According to r2SCAN+rVV10, the short-circuited Pt/BaTiO3/Pt heterostructure (tetragonal P4mm film, all layers (001)-oriented) (17 cation planes thick, ending in TiO2, fcc Pt strained to fit the film, abrupt single-domain model, planes counted from the interface that the polarization points away from) (remark: not checked against measurements) has a layer-resolved out-of-plane cation–anion polar shift (cation layer 13) of 0.10 Å, a layer-resolved out-of-plane cation–anion polar shift (cation layer 14) of 0.08 Å, a layer-resolved out-of-plane cation–anion polar shift (cation layer 15) of 0.09 Å, a layer-resolved out-of-plane cation–anion polar shift (cation layer 16) of 0.06 Å and a layer-resolved out-of-plane cation–anion polar shift (cation layer 17) of 0.13 Å. According to r2SCAN, diffusion of the Al vacancy along the coincidence interface of Al3Sc(111) with O-terminated α-quartz SiO2(0001) (3:4 surface unit cells, twist angle 30°, in-plane strain in SiO2 of 1.7% and 1.7%) (remark: this method missed its lab check; an idealized interface; a lower structure may exist) has a segregation energy referenced to the identical defect in bulk Al3Sc (negative values favor segregation) of -1.76 eV.